Computed values

## GaAlN2 [P3m1], Sc substituting for Al (site 2 of 2), 1 in 8
PBEsol results
lattice constant a: 3.172 angstrom
c-axis length: 10.22 angstrom
average distance from the dopant site to its 4 nearest neighbors: 2.042 angstrom
ΔV_atom/V_atom: 2.034 %